BaSrBe4N4 (P4/nbm)
functional: HSE06
theoretical band gap: 2.64 eV